Computed values

rhombohedral Cu₃Ag (R3̄m); PET-OMat-S (machine-learned potential); average volume per atom: 13.5 Å³ per atom
orthorhombic Co₄Ir₂MoTa (Amm2), neutral vacant Ta site, 32 atoms/cell; PBEsol+DMFT; largest long-lived d-shell local moment in the paramagnetic state: 0.651 μ_B; largest instantaneous d-shell magnetic moment: 1.775 μ_B
Y2NiGe (P21/m); PBEsol; θ_D from elastic constants: 315.9 K
MgSn2As2, (11-20) film, about 8 Å thick (on the ordered crystal's own axes), with Pb for the outermost Sn; PBEsol; mean nearest-neighbor separation: 2.696 angstrom; distance between the outermost atomic planes: 6.433 angstrom; nearest-neighbor distance between a substituted site and the rest of the film: 2.797 angstrom
Ni5GaSe2 (I4/mmm), sheet, 1 layer; r2SCAN+rVV10; workfunction: 4.92 eV
tetragonal Pr₂Be₂GeO₇ (P4̄2₁m); HSE06 (remark: not the ground state); net magnetization: 0.33 μB per atom
monoclinic Zr₃Hf₂C₂N₃ (Cm), neutral vacant C site (next to 6 Zr), 30 atoms/cell; r²SCAN; electronic DOS in a window of about ±0.4 eV centered on the Fermi energy: 0.280 states/eV per atom
Ca2Ni (Pnma), (010) surface, 3.9 Å film; HSE12s; electronic DOS in a window of about ±0.2 eV centered on the Fermi energy: 0.585 states/eV per atom
tetragonal Al₅Co₄Ti (P4/mmm); PBEsol; a-axis length: 2.810 angstrom; lattice constant c: 15.38 angstrom
H2CoSO5 (C2/c), N substituting for O (next to 1 H and 1 S), 10% N; r²SCAN; net magnetic moment of the simulation cell (spin only): 7 μ_B; max. atomic spin moment m_s: 2.942 μ_B
Ta12V (R-3m), neutral V vacancy, 52-atom cell; r2SCAN+D3(BJ)-ATM; electronic DOS in a window of about ±0.4 eV centered on the Fermi energy: 0.862 states/eV per atom
Y3PtGa3 (P-1), Ge substituting for Ga (next to 1 Ga and 3 Pt), 1 in 12; HSE06; electronic DOS in a window of about ±0.4 eV centered on the Fermi energy: 0.414 states/eV per atom
chalcopyrite AlGaAs₂, neutral Ga-on-Al antisite defect, 40-atom supercell, referenced to the pure elements; LDA (remark: doubtful: it includes the strain energy of another functional's geometry); E_form: 0.34 eV
orthorhombic Ga₄PAs₂Sb (Amm2), neutral vacant P site, 32-atom supercell, referenced to the pure elements; LDA (remark: doubtful: it includes the strain energy of another functional's geometry); E_form: 3.45 eV
monoclinic ReSrBa₂O₆ (C2/m); r2SCAN+D3(BJ) (remark: doubtful: it includes the strain energy of another functional's geometry); E_form: -2.73 eV per atom
PbFCl-type CaHCl, neutral vacant Cl site, 48 atoms/cell; DD-r2SCANH; computed largest spacing between adjacent energy levels near the Fermi level: 3.444 eV; computed energy separation between the highest filled and lowest empty states: 2.361 eV; net magnetic moment of the simulation cell (spin only): 1 μ_B; max. atomic spin moment m_s: 0.024 μ_B